Calculated properties

V_O+NH defect near the interface of orthorhombic-phase Hf0.5Zr0.5O2(100) on amorphous Al2O3, at a depth of 0.7 Å in amorphous Al2O3 from interface 1
functional: HSE06
remark: one site in one model; shallow levels aren't counted
lowest-energy charge state with the Fermi level at the valence-band maximum of orthorhombic Hf0.5Zr0.5O2: 2 e
lowest-energy charge state with the Fermi level at the conduction-band minimum of orthorhombic Hf0.5Zr0.5O2: 0.00 e